Computed values

Task: estimate the RPBE//r²SCAN+rVV10 result for the reaction Y(HCOO)* + F* + HCOOH(g) → Y(HCOO)2* + HF(g) at a top Y atom (originally bonded to 3 O and 3 F) on fluorinated bixbyite Y2O3(111) with 3.1 F/nm² (1.94 nm² cell) (remark: not checked against measurements; a state may be metastable).
Answer: energy of reaction for ligand uptake 0.56 eV

Task: estimate the r²SCAN on r²SCAN+rVV10 geometries result for free-standing wz-AlN(0001) (bulk space group P6_3mc, thickness of 7 cation layers) (2×2 cell, with 3 × (OH⁻ added on the positive face and H⁺ added on the negative face), doped with 1 La for Al per 33 Å² cell, dopants in the middle layers) (remark: not checked against measurements).
Answer: solution energy (taking up rock-salt LaN and giving off wurtzite AlN) 3.840 eV per La

Task: estimate the PBEsol ΔSCF on HSE06 geometries result for a Si atom (bonded to 1 F at 1.67 Å and 2 O at 1.70 to 1.86 Å; bonded to the added F; 1.8 Å into the amorphous SiO2 from the interface) at an O vacancy with added 2 F (charge -2; 0.2 Å into the amorphous SiO2 from the interface) in a stack of monoclinic HfO2(001) film on an amorphous SiO2 substrate (remark: atoms' shifts narrowly missed their lab check; one small model of the interface; atoms move off their sites; the frozen core made Si's shifts 12% too large in test molecules).
Answer: Si 2p core-electron binding energy shift (ΔCEBE), zeroed at the interior average of the amorphous SiO2 film without the defect -3.30 eV, initial-state term of the Si 2p XPS chemical shift, measured from the mean peak position within the amorphous SiO2 layer of the model without the defect -2.61 eV and Si 2p final-state shift, referenced to the mean peak position in the interior of the pristine amorphous SiO2 -0.69 eV

Task: estimate the RPBE//rev-vdW-DF2 result for Al(N(CH3)2)I2 adsorbed on Al/Cu-terminated θ-CuAl2(101) (remark: the same calculation in rev-vdW-DF2 missed its lab check).
Answer: adsorption energy ΔE_ads (exothermic negative) -0.95 eV and formation energy relative to Al(s), CH4(g), NH3(g), HI(g) and H2(g) -0.75 eV

Task: estimate the r²SCAN+rVV10 result for adsorbed H2 on bare Pd(111) (coverage 0.95 per nm², intact) (remark: at best metastable, as a reacted form is lower in r2SCAN+rVV10).
Answer: shortest H_ads–Pd_surf bond distance 1.72 Å and largest change in H–H bond distance upon adsorption 0.118 Å

Task: estimate the ωB97M-V//r²SCAN+rVV10 result for SF6 on the OH/H-terminated Si0.5Ge0.5(100) surface (OH on each dimer's Si, H on its Ge, on alternate sides of the row) (coverage 0.82 per nm², reacted: split into SF4 (unbound) and 2 × F (on Si), 2 S-F bonds opened) (remark: not checked against measurements; one random arrangement of the alloy; other products may be lower).
Answer: adsorption energy of the reacted state relative to the gas-phase molecule (negative if exothermic) -3.58 eV

Q: What does r²SCAN on HSE06 geometries give for a Na dopant on a Ga site in zinc-blende gallium monoarsenide (charge -1, spin 1/2, about C3v symmetry, nucleus: As with 3 Ga at 2.44 Å and 1 Na at 2.68 Å, with the most spin) (remark: rough, as it's sensitive to the k-mesh)?
A: The ⁷⁵As NQCC is 42.4 MHz.

Task: estimate the transition-state theory with Eckart tunneling on ωB97M-V//ωB97X-D3(BJ) result for the gas-phase abstraction channel Cu(iPr-amd) + OH → Cu(CH3CH(CH3)NC(CH2)NCH(CH3)CH3) + H2O (iPr-amd: N,N'-diisopropylacetamidinate) (remark: not checked against measurements; overstated, as the saddle lies below the reactants; the pair may be trapped as a complex).
Answer: log10 of the fraction of collisions leading to reaction at 200 °C (high-pressure limit) 0.0, log10 of the fraction of collisions leading to reaction at 300 °C (high-pressure limit) -0.3 and log10 of the fraction of collisions leading to reaction at 400 °C (high-pressure limit) -0.8

Q: What does G0W0@ωB97X-D3(BJ)//ωB97X-D3(BJ) give for gaseous MoCl5(NMe3) (name: pentachloro(trimethylamine)molybdenum) (remark: not checked against measurements)?
A: The binding energy of occupied level 25 counted down from the HOMO, degenerate levels counted once is 25.2 eV and the binding energy of occupied level 26 counted down from the HOMO, degenerate levels counted once is 29.8 eV.

Task: estimate the DFT-PBEsol result for the band of the bend of OH bonded to two Hf (the 5th highest in wavenumber of 7 such; 2 modes per cell) at the reacting site after the step O-HfCl3* + H2O → O-HfCl2(OH)* + HCl (earlier: HfCl4 binds at O-H and loses Cl as HCl) on HfO2 (amorphous, surface OH: 6.7 nm⁻²) (1.2 nm² cell) (remark: not checked against measurements; one small patch, and a learned potential made the glass; the product may have lower forms).
Answer: surface-normal component of the infrared intensity per cell 120 km/mol

Task: estimate the RPBE + transition-state theory with r²SCAN vibrations result for the Mo adatom on Mo/Si-terminated C11b MoSi2(110) (ideal cut) (remark: the same calculation in r2SCAN missed its lab check on pure metals' adatoms; its lowest form is Mo on Si's site plus Si adatom; uses lower magnetic states in which it wasn't relaxed; this ideal face wouldn't be stable in equilibrium; may not be converged with the cell's size).
Answer: log10 of the surface diffusion coefficient for mass transport times layer thickness, δD_s in cm³/s, at 100 °C across [-110] for the stoichiometric crystal -55.0, log10 of the surface diffusion coefficient for mass transport times layer thickness, δD_s in cm³/s, at 300 °C across [-110] for the stoichiometric crystal -39.3 and log10 of the surface diffusion coefficient for mass transport times layer thickness, δD_s in cm³/s, at 400 °C across [-110] for the stoichiometric crystal -34.9

Q: What does r²SCAN+rVV10 give for the band of the rock of SiH2 bonded to two Si (one mode per cell) at the reacting site before the step H* + H* → H2(g) (with one atom from each of two neighbouring top atoms that aren't dimerised (SiH-H and SiH-H); each site atom also has an outer H) on hydrogen-covered 2×1 silicon (001) surface (2.4 nm² cell) (remark: not checked against measurements; less sure, as it couples to atoms that were held)?
A: The surface-normal component of the infrared intensity per cell is 0.0 km/mol.

Q: What does r²SCAN+rVV10//rev-vdW-DF2 give for the Si2H6* → 2 SiH3* step on the Si-terminated Mo3Si(110) surface at a precoverage of 3.0 CO per nm² (1.35 nm² cell) (remark: the same calculation in rev-vdW-DF2 missed its lab check on clean surfaces' barriers)?
A: The ETS − E(separately adsorbed products) is 0.99 eV and the apparent activation energy relative to the gas-phase reactant is -1.72 eV.

Task: estimate the r²SCAN ΔSCF on r²SCAN+rVV10 geometries result for a Cl atom (bonded to Si, and to Ti of the surface; one of 2 alike) of intact adsorbed SiHCl3 on hydroxylated anatase TiO2(001) surface (4.7 terminal OH/nm²) (coverage 0.78 per nm²) (remark: not checked against measurements; the real surface's full reconstruction is left out).
Answer: chemical shift ΔEb of the chlorine 2p3/2 binding energy relative to chlorine bonded to silicon in SiHCl3 vapour -2.00 eV, ΔBE_initial(Cl 2p3/2) vs. Cl bonded to Si in SiHCl3(g) -0.20 eV and final-state term of ΔBE(Cl 2p3/2) vs. gas-phase SiHCl3 (reference Cl bonded to Si) -1.80 eV

Task: estimate the HSE06-D3(BJ)//r²SCAN+rVV10 result for the etch step (*N)2Si(OH)2 + H2O(g) + H2O(g) → (*N)Si(OH)3 + *NH + H2O(g) (H2O breaking the Si-N back bond, with a second H2O as the proton's relay; once the site has reacted with 1 H2O; the site also has a dative bond to *NH2) on β-Si3N4(0001) with a mixed termination of 6.0 OH nm⁻² and 6.0 NH nm⁻² (1.50 nm² cell) (remark: includes the relief of any strain from the step before; one edge is a state of the slab's back; the surface is metastable, as it has a lower form).
Answer: calculated band gap Eg of the thin slab after reaction (surface states included, any gas-phase product removed) 5.00 eV, slab HOMO energy vs. vacuum after reaction, with any gas-phase product removed -7.03 eV and position of the slab's lowest empty electronic level after the step and loss of any gaseous product (vacuum level set to zero) -2.04 eV

Q: What does ωB97M(2) with measured sublimation enthalpies give for the reaction Cu(acac)2(g) + HCHO(g) → Cu(s) + 2 CH3CCH(g) + 2 CH2CO(g) + CO(g) + 2 H2O(g) (acac: acetylacetonate) (remark: the same calculation in ωB97M-V missed its lab check)?
A: The ΔH_rxn(298 K) is 4.97 eV.

Q: What does DFT-r2SCAN give for cubic cadmium monosulfide (F-43m) (in tension along [100], other stresses relaxed)?
A: The minimum eigenvalue of the acoustic tensor at 20% tensile strain is 0.6 GPa.

Q: What does detailed balance with unit sticking on optB88-vdW//rev-vdW-DF2 give for HCN adsorbed on Al-terminated Ni2Al3(10-11) (remark: the same calculation in rev-vdW-DF2 missed its lab check on binding energies)?
A: The base-10 logarithm of the desorption rate constant in s⁻¹ at 200 °C is -9.4, the base-10 logarithm of the desorption rate constant in s⁻¹ at 300 °C is -4.7 and the base-10 logarithm of the desorption rate constant in s⁻¹ at 400 °C is -1.5.

Q: What does RPBE on r²SCAN geometries give for a Ti dopant on a Si site in orthorhombic zirconium disilicide (Cmcm) (the lowest of the inequivalent sites) (remark: not checked against measurements)?
A: The solution energy of Ti relative to bulk Ti and bulk Si is 0.61 eV.

Task: estimate the rev-vdW-DF2 result for an ordered monolayer of the phosphonic acid C8H19O3P (R-PO(OH)2 → RPO3H* + ½ H2, R = octyl) on bare (110)-oriented NiAl surface (remark: not checked against measurements; a small difference, which magnifies errors).
Answer: reaction energy per additional molecule as coverage goes from 3.46 to 4.33 nm⁻² (negative if favourable) -3.4 eV

Task: estimate the RPBE result for a periodically ordered alloy containing 1 Bi_Ge per 16 Ge lattice sites in germanium (Fd-3m) (neutral Ge15Bi cell of symmetry F-43m, in tension along [111], other stresses relaxed).
Answer: true stress at 1% elongation 0.63 GPa, true stress at 2.5% elongation 1.82 GPa, true stress at 5% elongation 3.75 GPa, true stress at 7.5% elongation 5.45 GPa, true stress at 10% elongation 6.86 GPa and true stress at 12.5% elongation 7.96 GPa

Task: estimate the DFT-r2SCAN result for an O atom (bonded to 2 In and 1 Ga at 1.83 to 2.19 Å) in amorphous In-Ga-Zn oxide (In:Ga:Zn = 4:1:1) (defect-free, quenched sample 7) (remark: such values missed their lab check; a learned potential made the glass).
Answer: ¹⁷O C_Q 3.73 MHz and quadrupole asymmetry parameter η 0.78

Q: What does RPBE give for Cl substituted at Si sites of the B20 CoSi(001)/Ru(0001) coincidence interface (one solute atom per 0.96 nm², matched at 5:15 surface cells, rotated by 11.6°, Ru strained by 2.5% and -1.4%) (remark: not checked against measurements; an idealized interface, with no sites tried inside the Ru; the interface was relaxed in a higher electronic state)?
A: The minimum segregation energy over all sites, relative to a substitutional site in bulk CoSi (negative if bound) is -1.35 eV.

Q: What does DFT-r2SCAN give for an ordered alloy with Pb on 1 of 16 Mo sites in Mo (Im-3m) (neutral Mo15Pb cell of symmetry Pm-3m, in tension along [100], other stresses relaxed)?
A: The separation of the neighboring molybdenum atoms pulled apart most under tensile loading to 0% strain is 3.263 Å, the separation of the neighboring molybdenum atoms pulled apart most under tensile loading to 1% strain is 3.301 Å, the separation of the neighboring molybdenum atoms pulled apart most under tensile loading to 2.5% strain is 3.358 Å, the separation of the neighboring molybdenum atoms pulled apart most under tensile loading to 5% strain is 3.458 Å, the separation of the neighboring molybdenum atoms pulled apart most under tensile loading to 7.5% strain is 3.562 Å and the separation of the neighboring molybdenum atoms pulled apart most under tensile loading to 10% strain is 3.667 Å.